DFT results

We ran r2SCAN on Li2Ti4O9 (space group P-3c1) and found that its bulk elastic modulus is 115 GPa.